DFT results

1. YBaKRbSe3I (P2_1/m): r2SCAN volume per atom 35.2 Å³/atom
2. Hf2LuCaN4 (R-3m): r2SCAN volume per atom 12.6 Å³/atom